Simulation summary

- Au6GaGe (P-1): r²SCAN σ_abs/V for a small spherical nanoparticle in water at λ = 400–700 nm 15 μm²/μm³, σ_abs/V for a small spherical nanoparticle in water at λ = 700–1350 nm 2.5 μm²/μm³
- rhombohedral BaCu2In (R-3m, No. 166): r²SCAN σ_abs/V for a small spherical nanoparticle in water at λ = 400–700 nm 33 μm²/μm³, σ_abs/V for a small spherical nanoparticle in water at λ = 700–1350 nm 6.4 μm²/μm³
- tetragonal Ni2RhZn4 (I4/mmm, No. 139): r²SCAN σ_abs/V for a small spherical nanoparticle in water at λ = 400–700 nm 24 μm²/μm³, σ_abs/V for a small spherical nanoparticle in water at λ = 700–1350 nm 4.3 μm²/μm³
- hexagonal vanadium diboride: r²SCAN σ_abs/V for a small spherical nanoparticle in water at λ = 400–700 nm 17 μm²/μm³, σ_abs/V for a small spherical nanoparticle in water at λ = 700–1350 nm 3.6 μm²/μm³
- tetragonal BIrRh2Sc (P4/mmm, No. 123): r²SCAN σ_abs/V for a small spherical nanoparticle in water at λ = 400–700 nm 9.2 μm²/μm³, σ_abs/V for a small spherical nanoparticle in water at λ = 700–1350 nm 3.6 μm²/μm³
- Y4Rh3Ga16 (P4/mmm): r²SCAN σ_abs/V for a small spherical nanoparticle in water at λ = 400–700 nm 11 μm²/μm³, σ_abs/V for a small spherical nanoparticle in water at λ = 700–1350 nm 3.2 μm²/μm³
- rhombohedral GeP3Sc8Se4 (R-3m, No. 166): r²SCAN σ_abs/V for a small spherical nanoparticle in water at λ = 400–700 nm 14 μm²/μm³, σ_abs/V for a small spherical nanoparticle in water at λ = 700–1350 nm 11 μm²/μm³
- Ba2Ag4Zn3Ga (P-4m2): r²SCAN σ_abs/V for a small spherical nanoparticle in water at λ = 400–700 nm 23 μm²/μm³, σ_abs/V for a small spherical nanoparticle in water at λ = 700–1350 nm 4.0 μm²/μm³
- hexagonal NiSc6Se2 (P-62m, No. 189): r²SCAN σ_abs/V for a small spherical nanoparticle in water at λ = 400–700 nm 20 μm²/μm³, σ_abs/V for a small spherical nanoparticle in water at λ = 700–1350 nm 5.9 μm²/μm³
- hexagonal GaRh2Th (P6_3/mmc, No. 194): r²SCAN σ_abs/V for a small spherical nanoparticle in water at λ = 400–700 nm 16 μm²/μm³, σ_abs/V for a small spherical nanoparticle in water at λ = 700–1350 nm 5.6 μm²/μm³
- rhombohedral PSeTi2 (R3m, No. 160): r²SCAN σ_abs/V for a small spherical nanoparticle in water at λ = 400–700 nm 18 μm²/μm³, σ_abs/V for a small spherical nanoparticle in water at λ = 700–1350 nm 7.1 μm²/μm³
- rhombohedral Ge3Se4TeY8 (R-3m, No. 166): r2SCAN+rVV10 σ_abs/V for a small spherical nanoparticle in water at λ = 400–700 nm 16 μm²/μm³, σ_abs/V for a small spherical nanoparticle in water at λ = 700–1350 nm 8.4 μm²/μm³